First-principles data

[DFT (LDA)] BaPbCl4 (space group P4/mmm): bulk modulus = 51 GPa
[PET-OMat-S (machine-learned potential)] SrCaAu2Sn2 (space group P-3m1): bulk modulus = 48 GPa
[DFT-r2SCAN] LuCu6N8 (space group Fm-3m): bulk modulus = 152 GPa
[PET-OMAD-S (machine-learned potential)] ordered Si0.5Ge0.5 (space group I-4): bulk modulus = 76 GPa
[DFT-PBEsol] RaO (space group P63mc): bulk modulus = 38 GPa
[DFT-HSE06] Ba2PdSe (space group R-3m): bulk modulus = 36 GPa
[BLYP] KCdCl2Br (space group P4/mmm): bulk modulus = 25 GPa
[MACE-MPA-0 (machine-learned potential)] Fe6Ga2N (space group Fm-3m) (remark: doubtful: the cell is unstable against strain in DFT): bulk modulus = 182 GPa